Calculated properties

compound & space group & theory & lowest optical phonon at the zone centre (negative if imaginary) [cm⁻¹] \\
\hline
PdPtSi & F4̄3m & MACE-MPA-0 (machine-learned potential) & 106.3 \\
tetragonal barium titanate & P4mm & PET-MAD-S 1.6 (machine-learned potential) & -151.0 \\
Si₅Sn₃ & C2/c & PET-OMAD-S (machine-learned potential) & 57.42 \\
Ba₃Si₈Sr & R32 & PET-OMat-S (machine-learned potential) & 59.85 \\